{"compound": "PdTeI", "space_group": "P42/mmc, tetragonal", "system": "S incorporated on the Te sublattice (S_Te), 1 of 8 replaced", "method": "optPBE-vdW", "remark": "doubtful", "D(E) averaged from about 0.4 eV below to about 0.4 eV above EF [states/eV per atom]": 0.506}
{"compound": "Ga2SeSTe", "space_group": "Cc, monoclinic", "method": "GLLB-SC", "mh* (harmonic average over directions) [m_e]": 0.539}
{"compound": "FeCoSn4", "space_group": "I422, tetragonal", "system": "neutral Sn vacancy (V_Sn), 24-atom host supercell", "method": "PBEsol", "D(E) averaged from about 0.4 eV below to about 0.4 eV above EF [states/eV per atom]": 0.824, "DOS spin polarization near EF [%]": -36.49, "largest local spin magnetic moment μ_spin [μ_B]": 1.744}
{"compound": "Cu2HgSiSeTe3 (010)", "space_group": "Cm, monoclinic", "system": "t_film = 12.8 Å", "method": "HSEsol", "remark": "doubtful: the cells may differ in a second way, such as a distortion that only some of them made, so their differences needn't come from the stated change", "ionization potential [eV]": 5.78}
{"compound": "TlAlPo2", "space_group": "I4/mcm", "system": "(101) surface, 5.4 Å film", "method": "PBEsol", "calculated VBM–CBM gap [eV]": 1.11}
{"compound": "La4BiAs2Te", "space_group": "P2/m", "method": "r2SCAN+SOC", "D(E) averaged from about 0.4 eV below to about 0.4 eV above EF [states/eV per atom]": 0.338}
{"compound": "K2HgCl4 (010)", "space_group": "C2/m, monoclinic", "system": "t_film = 10.4 Å", "method": "r2SCAN", "ionization potential [eV]": 7.34}
{"compound": "ordered Hf0.25Zr0.75S1.5Se0.5", "space_group": "Cm, monoclinic", "system": "Bi incorporated on the Se sublattice (Bi_Se) (site 1 of 2), x_Bi = 12.5%", "method": "HSE06+D3(BJ)", "remark": "doubtful", "net spin magnetisation per cell [μ_B]": 0.500, "largest local spin magnetic moment μ_spin [μ_B]": 0.152}